Simulation summary

## TiSi$_{2}$O$_{6}$ with an amorphous structure, reaction Si-O + H2O → Si-OH + H-O of one molecule with one Si-O bond, a single typical 1.61 Å bond between the attacked Si (bound to 4 O) and the leaving O (bound to 2 Si, bond angle 134°)
rev-vdW-DF2 on r2SCAN+rVV10 geometries results
remark: barely checked against measurements; a learned potential made the glass; other bonds change too; probably about 0.2 eV too low, to judge by coupled cluster on molecules; the search is unsure in glasses with a metal; the attacked bond doesn't fully break; counted from a lower form of the glass
transition-state energy (relative to the free gas and the empty glass): 1.28 eV

## amorphous GeSe, reaction Ge-Se + CH3OH → Ge-OCH3 + H-Se of one molecule with one Ge-Se bond, at one 2.58 Å bond picked as typical, with the attacked Ge bonded to 2 Se and 1 Ge, and the leaving Se to 3 Ge at angles of 92° and 93° to the bond
r2SCAN+rVV10 results
remark: barely checked against measurements; a learned potential made the glass; other bonds change too; probably about 0.2 eV too low, to judge by coupled cluster on molecules; includes a lasting rearrangement of the glass
transition-state energy (relative to the free gas and the empty glass): 1.94 eV

## hydrogenated amorphous silicon carbide (SiC:H) with 42% H (modelled as Si40C44H60), reaction Si-Si + HBr → Si-Br + H-Si of one molecule with one Si-Si bond, lowest found in a search over such bonds
r2SCAN on r2SCAN+rVV10 geometries results
remark: barely checked against measurements; the glass is a bond-switching model; probably about 0.2 eV too low, to judge by coupled cluster on molecules
transition-state energy (relative to the free gas and the empty glass): 1.61 eV

## amorphous Si$_{40}$O$_{40}$N$_{18}$C$_{10}$H$_{14}$ cell representing SiOCN with 11 at.% H, reaction Si-C + HCl → Si-Cl + H-C of one molecule with one Si-C bond, at one 1.98 Å bond picked for a low product, with the attacked Si bonded to 2 O, 1 N and 1 C, and the leaving C to 2 H and 2 Si at angles of 97°, 109° and 140° to the bond
rev-vdW-DF2 on r2SCAN+rVV10 geometries results
remark: barely checked against measurements; the glass is a bond-switching model; other bonds change too; probably about 0.2 eV too low, to judge by coupled cluster on molecules
transition-state energy (relative to the free gas and the empty glass): 1.36 eV
activation barrier (from the molecule's lowest state beside the bond): 1.93 eV

## clean InN(0001)-(2×2) surface with In adatoms, reaction NH2N(CH3)2(g) → NH2* + N(CH3)2* (dissociative adsorption; NH2 goes to the In rest atom and N(CH3)2 to the In adatom) at an adatom and the nearest rest atom (bare In and bare In), slab model with a 1.30 nm² lateral cell
RPBE//r2SCAN+rVV10 results
remark: r2SCAN+rVV10 missed its lab check on barriers; its electronic state is in doubt
transition-state energy (relative to the separated reactants): 0.25 eV
reverse barrier: 2.21 eV

## amorphous ZnSnO3, reaction Sn-O + NH3 → Sn-NH2 + H-O of one molecule with one Sn-O bond, at one 2.03 Å bond picked as typical, with the attacked Sn bonded to 6 O, and the leaving O to 1 Zn and 2 Sn at angles of 106° and 128° to the bond
r2SCAN on r2SCAN+rVV10 geometries results
remark: barely checked against measurements; a learned potential made the glass; other bonds change too; probably about 0.2 eV too low, to judge by coupled cluster on molecules; the search is unsure in glasses with a metal; the energy may include a settling of the glass; a higher saddle may lie on the way
transition-state energy (relative to the free gas and the empty glass): 2.91 eV

## SiCO glass without hydrogen (carbon content 9 at.%, represented by Si$_{42}$C$_{10}$O$_{64}$), reaction Si-C + H2S → Si-SH + H-C of one molecule with one Si-C bond, mean of representative bonds, n = 3
r2SCAN on r2SCAN+rVV10 geometries results
remark: barely checked against measurements; the glass is a bond-switching model; probably about 0.2 eV too low, to judge by coupled cluster on molecules; many such bonds gave no path
transition-state energy (relative to the free gas and the empty glass): 3.04 eV
activation barrier (from the molecule's lowest state beside the bond): 3.19 eV

## La$_{2}$Si$_{2}$O$_{7}$ with an amorphous structure, reaction La-O + H2 → La-H + H-O of one molecule with one La-O bond, for one 2.53 Å La–O linkage taken as typical, its attacked La having 8 bonds to O and its outgoing O bridging 4 La at 93°, 103° and 111° to the linkage
rev-vdW-DF2 on r2SCAN+rVV10 geometries results
remark: barely checked against measurements; a learned potential made the glass; other bonds change too; probably about 0.2 eV too low, to judge by coupled cluster on molecules; the search is unsure in glasses with a metal; counted from a lower form of the glass
transition-state energy (relative to the free gas and the empty glass): 2.14 eV

## GeS$_{2}$ with an amorphous structure, reaction Ge-S + NH3 → Ge-NH2 + H-S of one molecule with one Ge-S bond, breaking one 2.14 Å bond, chosen for its low saddle-point energy, between an attacked Ge with 3 S ligands and a leaving S linking 2 Ge at an angle of 100°
PBE0-D3(BJ) on r2SCAN+rVV10 geometries results
remark: barely checked against measurements; a learned potential made the glass; probably about 0.2 eV too low, to judge by coupled cluster on molecules; the attacked bond doesn't fully break
transition-state energy (relative to the free gas and the empty glass): -0.28 eV
activation barrier (from the molecule's lowest state beside the bond): 1.75 eV

## F/NH-terminated β-Si$_{3}$N$_{4}$(0001) (6.0 F/nm², 6.0 NH/nm²), etch step (*N)2(*NH)SiF + Cl(g) → (*N)2SiClF + *NH• (Cl• breaking the Si-N back bond (to *NH), from the Si side), periodic surface cell, 1.50 nm² in area
rev-vdW-DF2//r2SCAN+rVV10 results
remark: r2SCAN+rVV10 missed its lab check on barriers; a higher saddle may lie on the way; a lower path may exist; any barrier to the etchant's arrival is left out; semilocal DFT tends to lower or remove radicals' barriers; the saddle covers only a later part of the step; the saddle may be that of another motion; without the halogen atom's spin-orbit coupling
transition-state energy (relative to the separated reactants): 3.52 eV

## Cu(110) surface, no adsorbates or surface termination groups, reaction CoCp(CO)2 → Co(C5H5)(CO)* + CO* (dissociative adsorption), slab model with a 1.08 nm² lateral cell
RPBE//r2SCAN+rVV10 results
remark: r2SCAN+rVV10 missed its lab check on barriers; a higher saddle may lie on the way; a structure isn't fully relaxed
transition-state energy (relative to the separated reactants): 0.63 eV
reverse barrier: 0.47 eV

## dimerized Si(100)-(2×1) with one NH$_{2}$ at the same end of every dimer in the row and one H at the opposite end, etch step (*Si)2(*SiH)Si(NH2) + HCl(g) → (*Si)2SiCl(NH2) + *SiH2 (HCl breaking the Si-Si dimer bond), simulation box with 1.18 nm² in-plane area
r2SCAN+rVV10 results
remark: this method missed its lab check on barriers; a higher saddle may lie on the way
transition-state energy (relative to the separated reactants): 0.54 eV
reverse barrier: 1.64 eV

## GeO$_{2}$ with an amorphous structure, reaction Ge-O + NH3 → Ge-NH2 + H-O of one molecule with one Ge-O bond, breaking one 1.77 Å bond, chosen for its low saddle-point energy, between an attacked Ge with 4 O ligands and a leaving O linking 2 Ge at an angle of 114°
rev-vdW-DF2 on r2SCAN+rVV10 geometries results
remark: barely checked against measurements; a learned potential made the glass; probably about 0.2 eV too low, to judge by coupled cluster on molecules
transition-state energy (relative to the free gas and the empty glass): -0.13 eV
activation barrier (from the molecule's lowest state beside the bond): 0.51 eV

## Si$_{22}$C$_{22}$O$_{33}$H$_{66}$ model of organosilicate glass (SiCOH) with a methyl-to-silicon ratio of 1, reaction Si-CH3 + H2S → Si-SH + CH4 of one molecule with one Si-CH3 bond, site selected for a low-lying product state, Si–C distance 1.85 Å, first shell of 2 O and 2 C for the attacked Si, 3 H and 1 Si for the leaving C, Si–C–neighbor angles 111°, 111°, 112°
r2SCAN on r2SCAN+rVV10 geometries results
remark: barely checked against measurements; the glass is a bond-switching model; probably about 0.2 eV too low, to judge by coupled cluster on molecules
transition-state energy (relative to the free gas and the empty glass): 2.29 eV
activation barrier (from the molecule's lowest state beside the bond): 2.24 eV

## amorphous HfSiO4, reaction Hf-O + CH3OH → Hf-OCH3 + H-O of one molecule with one Hf-O bond, at one 2.02 Å bond picked as typical, with the attacked Hf bonded to 6 O, and the leaving O to 3 Hf at angles of 113° and 147° to the bond
r2SCAN+rVV10 results
remark: barely checked against measurements; a learned potential made the glass; other bonds change too; probably about 0.2 eV too low, to judge by coupled cluster on molecules; the search is unsure in glasses with a metal; the attacked bond doesn't fully break
transition-state energy (relative to the free gas and the empty glass): 0.85 eV

## organosilicate glass (SiCOH) with CH2 as a quarter of its bridges (modelled as Si32C16O48H32), reaction Si-O + CH3OH → Si-OCH3 + H-O of one molecule with one Si-O bond, at one 1.62 Å bond picked as typical, with the attacked Si bonded to 4 O, and the leaving O to 2 Si at an angle of 128° to the bond
r2SCAN on r2SCAN+rVV10 geometries results
remark: barely checked against measurements; the glass is a bond-switching model; probably about 0.2 eV too low, to judge by coupled cluster on molecules
transition-state energy (relative to the free gas and the empty glass): 2.05 eV
activation barrier (from the molecule's lowest state beside the bond): 2.29 eV

## CaMgSi$_{2}$O$_{6}$ with an amorphous structure, reaction Si-O + NH3 → Si-NH2 + H-O of one molecule with one Si-O bond, local environment of one typical 1.68 Å bond: 4 O around the attacked Si, 2 Si and 1 Mg around the leaving O, whose remaining bonds make 96° and 126° with that bond
r2SCAN on r2SCAN+rVV10 geometries results
remark: barely checked against measurements; a learned potential made the glass; other bonds change too; probably about 0.2 eV too low, to judge by coupled cluster on molecules; the search is unsure in glasses with a metal; includes a lasting rearrangement of the glass
transition-state energy (relative to the free gas and the empty glass): 2.29 eV

## single-silanol-terminated (101) surface of α-cristobalite SiO$_{2}$ with a hydroxyl density of 4.9 nm⁻², etch step (*O)3Hf(OH) + HF(g) + H2O(g) → (*O)3HfF + H2O(g) + H2O(g) (HF replacing OH, with H2O as the proton's relay; Hf in place of the reacting Si atom), simulation box with 1.63 nm² in-plane area
RPBE//r2SCAN+rVV10 results
remark: r2SCAN+rVV10 missed its lab check on barriers; a barrierless path may exist; the saddle may be that of another motion
transition-state energy (relative to the separated reactants): -0.68 eV

## As$_{2}$Se$_{3}$ with an amorphous structure, reaction As-Se + H2 → As-H + H-Se of one molecule with one As-Se bond, mean of representative bonds, n = 3
r2SCAN on r2SCAN+rVV10 geometries results
remark: barely checked against measurements; a learned potential made the glass; probably about 0.2 eV too low, to judge by coupled cluster on molecules; many such bonds gave no path; at some sites the attacked bond doesn't fully break
transition-state energy (relative to the free gas and the empty glass): 1.82 eV
activation barrier (from the molecule's lowest state beside the bond): 1.35 eV

## SiOₓ glass (x = 1.5, simulated as Si$_{44}$O$_{66}$), reaction Si-O + NH3 → Si-NH2 + H-O of one molecule with one Si-O bond, a single typical 1.61 Å bond between the attacked Si (bound to 4 O) and the leaving O (bound to 2 Si, bond angle 165°)
r2SCAN on r2SCAN+rVV10 geometries results
remark: barely checked against measurements; the glass is a bond-switching model; probably about 0.2 eV too low, to judge by coupled cluster on molecules
transition-state energy (relative to the free gas and the empty glass): 2.23 eV

## InGaZnO$_{4}$ with an amorphous structure, reaction In-O + H2 → In-H + H-O of one molecule with one In-O bond, lowest among the bonds of this kind examined
rev-vdW-DF2 on r2SCAN+rVV10 geometries results
remark: barely checked against measurements; a learned potential made the glass; probably about 0.2 eV too low, to judge by coupled cluster on molecules; the search is unsure in glasses with a metal; reducing the cations instead may be far more favourable; includes a lasting rearrangement of the glass
transition-state energy (relative to the free gas and the empty glass): 0.67 eV

## Ge(110), with one H on each top Ge atom, etch step (*Ge)(*GeH)2Ge(NH2) + HCl(g) → (*Ge)(*GeH)GeCl(NH2) + *GeH2 (HCl breaking the Ge-Ge chain bond), 1.36 nm² cell
HSE06-D3(BJ)//r2SCAN+rVV10 results
remark: r2SCAN+rVV10 missed its lab check on barriers; a higher saddle may lie on the way
transition-state energy (relative to the separated reactants): 1.44 eV
reverse barrier: 0.66 eV

## amorphous SiO$_{2}$ with one OH group per six Si atoms (Si$_{36}$O$_{75}$H$_{6}$ model), reaction Si-O + CH3OH → Si-OCH3 + H-O of one molecule with one Si-O bond, breaking one 1.63 Å bond, chosen for its low saddle-point energy, between an attacked Si with 4 O ligands and a leaving O linking 2 Si at an angle of 136°
r2SCAN+rVV10 results
remark: barely checked against measurements; the glass is a bond-switching model; probably about 0.2 eV too low, to judge by coupled cluster on molecules
transition-state energy (relative to the free gas and the empty glass): 0.37 eV

## SiOₓ glass (x = 1.75, simulated as Si$_{40}$O$_{70}$), reaction Si-O + HCl → Si-Cl + H-O of one molecule with one Si-O bond, a single typical 1.63 Å bond between the attacked Si (bound to 4 O) and the leaving O (bound to 2 Si, bond angle 137°)
rev-vdW-DF2 on r2SCAN+rVV10 geometries results
remark: barely checked against measurements; the glass is a bond-switching model; probably about 0.2 eV too low, to judge by coupled cluster on molecules
transition-state energy (relative to the free gas and the empty glass): 1.43 eV
activation barrier (from the molecule's lowest state beside the bond): 1.60 eV

## clean Ge(001)-2×1, reaction SiH3CH3(g) → SiH2CH3* + H* (dissociative adsorption; SiH2CH3 goes to the P atom and H to the Ge atom) at the two atoms of one dimer (bare Ge and bare P), 2.56 nm² cell
HSE06-D3(BJ)//r2SCAN+rVV10 results
remark: r2SCAN+rVV10 missed its lab check on barriers; its electronic state is in doubt
transition-state energy (relative to the separated reactants): -0.15 eV

## BPSG (Si$_{28}$B$_{6}$P$_{4}$O$_{75}$ model, Si:B:P = 14:3:2), reaction B-O + CH3OH → B-OCH3 + H-O of one molecule with one B-O bond, B–O scission at a site chosen as representative, 1.36 Å bond, target B bound to 3 O, leaving-group O shared by 1 B and 1 Si with a bridging angle of 139°
PBE0-D3(BJ) on r2SCAN+rVV10 geometries results
remark: barely checked against measurements; the glass is a bond-switching model; probably about 0.2 eV too low, to judge by coupled cluster on molecules
transition-state energy (relative to the free gas and the empty glass): 1.28 eV

## 3C-SiC(001) (2×1), H-covered apart from the site, reaction SiH2(g) + CH3* → CH2(SiH3)* (insertion in a surface bond) at a surface Si atom, H bonded to a neighbouring Si, A = 1.52 nm² per cell
ωB97M-V//r2SCAN+rVV10 results
remark: not checked against measurements; a structure isn't fully relaxed
transition-state energy (relative to the separated reactants): 0.58 eV